DFT results

According to HISS, an O vacancy near the interface of Si4O5N2 on Si(001) (0.3 Å into the amorphous Si4O5N2 from interface 1, total charge 0, reaction: Si-Si + H2O → Si-OH + H-Si) (remark: one path at one site in one model; an end point may not be fully relaxed; the path dips below its start; not checked against measurements) has an energy change from the isolated neutral site and gaseous H2O to the initial state of 1.24 eV.